DFT results

Calculations on GeZnO2 (space group P4/nmm) with rev-vdW-DF2 yield a density of 4.707 g/cm³, a mean distance to the nearest neighbour of 2.063 Å, a lattice constant a of 3.843 Å, a lattice constant c of 8.124 Å and a mean distance from the Ge site to its 4 nearest neighbours of 2.131 Å. Calculations on a 2D sheet of NiSnO2Cl2 (+1.5% uniaxial strain along a shortest lattice vector) with LDA (remark: doubtful) yield a work function of 4.76 eV.